DFT results

- NaTaSO2 in #123: r²SCAN (remark: doubtful) harmonic average of the effective mass of holes over crystal directions 0.546 m_e
- hafnium silicate in #65: r²SCAN harmonic average of the effective mass of holes over crystal directions 1.672 m_e
- AlIn5P6 in #8: GGA-PBE harmonic average of the effective mass of holes over crystal directions 0.157 m_e
- CdZnSSe in #25, +3.6% axial strain in the [010] direction: GGA-PBEsol harmonic average of the effective mass of holes over crystal directions 0.239 m_e, energy relative to the unstrained structure 5.509 meV/atom, uniaxial stress σ (positive in tension) 2.163 GPa
- Sn4S5Se3 in #8, -1.6% axial strain in the [100] direction: GGA-PBEsol (remark: doubtful) harmonic average of the effective mass of holes over crystal directions 0.554 m_e
- Hg11Ga4P4Cl16 in #12: LDA (remark: doubtful) harmonic average of the effective mass of holes over crystal directions 2.310 m_e
- ZrSi2O6 in #5: AM05 harmonic average of the effective mass of holes over crystal directions 4.211 m_e
- Mo4SSe7 in #8: GFN1-xTB (tight binding) (remark: doubtful: it relaxed to a cell whose proportions differ from the given one's by over 8%) harmonic average of the effective mass of holes over crystal directions 1.243 m_e